When V substituting for W in WMo2C3 (space group P-6m2) (1 in 4) is calculated with GGA-PBEsol (remark: doubtful: it includes the strain energy of another functional's geometry), the substitution energy is 0.14 eV.

We ran WC on a (010)-oriented NbO8TaVW surface (space group Imm2) (t_film = 10.2 Å) and found that its density of states within about 0.2 eV of the Fermi level is 0.524 states/eV per atom.